When La3Mg2Pd3In in Amm2 is calculated with r2SCAN meta-GGA, the field gradient Vzz (Mg) is 0.79 ×10²¹ V/m², the field gradient's asymmetry (Mg) is 0.12, the quadrupole coupling size (Mg) is 3.80 MHz, the highest NQR line (Mg) is 1.14 MHz, the field gradient Vzz (In) is 2.39 ×10²¹ V/m² and the field gradient's asymmetry (In) is 0.01.